1. gaseous SeH(iPr), name: hydrido(isopropyl)selenium: B2GP-PLYP-D3(BJ)//ωB97X-D3(BJ) (remark: not checked against measurements) IE_ad 8.58 eV